moly disilicide (space group I4/mmm), C11b structure, under a constant hydrostatic tension of 2 GPa, in shear on (110) along [1-11], other stresses relaxed, stress and strain counted from the hydrostatic state
functional: r2SCAN
shortest Si-Si distance (among the unstrained crystal's neighbours, at the highest stress): 2.53 Å
longest Si-Si distance (among the unstrained crystal's neighbours, at the highest stress): 2.99 Å
shortest Mo-Si distance (among the unstrained crystal's neighbours, at the highest stress): 2.54 Å
longest Mo-Si distance (among the unstrained crystal's neighbours, at the highest stress): 2.94 Å

cobalt disilicide (space group Fm-3m), fluorite-type structure, in tension along [221], other stresses relaxed
functional: r2SCAN
shortest Si-Si distance (among the unstrained crystal's neighbours, at the highest stress): 2.5 Å
longest Si-Si distance (among the unstrained crystal's neighbours, at the highest stress): 2.88 Å
shortest Co-Si distance (among the unstrained crystal's neighbours, at the highest stress): 2.31 Å
longest Co-Si distance (among the unstrained crystal's neighbours, at the highest stress): 2.38 Å

Σ3 [1-10] asymmetric tilt CSL boundary joining the (771) and (113) planes in diamond-cubic silicon
functional: r2SCAN
shortest Si-Si distance: 2.30 Å

(338)[1-10] symmetric tilt grain boundary in C11b WSi2
functional: r2SCAN
remark: a lower structure may exist
shortest Si-Si distance: 2.25 Å
shortest Si-W distance: 2.40 Å
shortest W-W distance: 2.67 Å

titanium disilicide (space group Fddd), C54 structure, axes b < a < c, in tension along [110], other stresses relaxed
functional: r2SCAN
shortest Si-Si distance (among the unstrained crystal's neighbours, at the highest stress): 2.49 Å
longest Si-Si distance (among the unstrained crystal's neighbours, at the highest stress): 3.24 Å
shortest Ti-Si distance (among the unstrained crystal's neighbours, at the highest stress): 2.58 Å
longest Ti-Si distance (among the unstrained crystal's neighbours, at the highest stress): 3.15 Å